[PBEsol] SrO₂ [C2/c]: shortest distance from O to its first shell of neighbours = 1.493 Å, longest distance from O to its first shell of neighbours = 1.493 Å